DFT results

HfMnIn5 in P4/mmm
functional: r²SCAN
average volume per atom: 22.2 Å³ per atom

Co2Ni3Pt3 in Pmmm
functional: r²SCAN
average volume per atom: 12.7 Å³ per atom